Computed values

[DFT-PBEsol] FeMnNi3Pd3 (Pmm2, No. 25): d_max from Pd to its first coordination shell = 2.657 Å
[DFT-PBE] Ti3CoPd2Ge3 (Amm2): d_max from Pd to its first coordination shell = 3.098 Å